DFT results

ZrTa2VSi2 in Cm was studied in MACE-MPA-0 (machine-learned potential), where its isotropic shear modulus μ (Hill approximation) equals 90.43 GPa, its Young's modulus (Voigt–Reuss–Hill average) equals 232.9 GPa, its Voigt-Reuss-Hill Poisson ratio ν_VRH equals 0.288, its longitudinal wave speed cL in a polycrystal equals 5.656 km s⁻¹, its aggregate shear-wave velocity VS equals 3.087 km s⁻¹ and its θD from the mean sound velocity equals 403.9 K.

AsAu2O8P in #5 was studied in PBEsol (remark: without LO-TO splitting), where its maximum zone-center phonon frequency (no LO-TO splitting) equals 1011 cm⁻¹.

Within HSE06, FeRe2Sn3 in #65 is found to have a calculated Eg of 0.00 eV.

AgSbSe3 in Cmcm was studied in HSE06, where its formation energy equals -0.05 eV atom⁻¹.

Within r2SCAN, AuCMo2 in #166 is found to have an average volume per atom of 14.0 Å^3/atom.

Within PBEsol, Ca3Zn in Pm-3m is found to have an average volume per atom of 31.0 Å^3/atom.

Within PET-MAD-S 1.6+D3(BJ) (machine-learned potential), MgF2 in Pbcn is found to have an energy difference ΔE vs. the rutile-type polymorph of 4.70 meV atom⁻¹.

AgCs3K2Sb2 in #166 (biaxially strained by -4.5% in the (0001) plane, cell otherwise fixed) was studied in PET-OMAD-S (machine-learned potential) (remark: without LO-TO splitting), where its maximum zone-center phonon frequency (no LO-TO splitting) equals 179 cm⁻¹.

Within PET-OMat-S (machine-learned potential), Au3Ba in #166 is found to have a bulk modulus B0 of 54 GPa.

Cs2Na2ZrS3Se in P1 was studied in PBEsol, where its wavenumber of the lowest-lying optical phonon at the Brillouin zone centre (negative if imaginary) equals 32.20 cm⁻¹, its mean electronic dielectric constant ε∞ equals 3.275 and its n∞ (orientational average) equals 1.810.

AuLiO2Te2Y2 in #115 (uniaxial strain ∥ [100]: +0.8%) was studied in SCAN, where its calculated lowest direct bandgap equals 1.495 eV.

C2N3Ti5 in #187 was studied in HSE06, where its average volume per atom equals 10.0 Å^3/atom.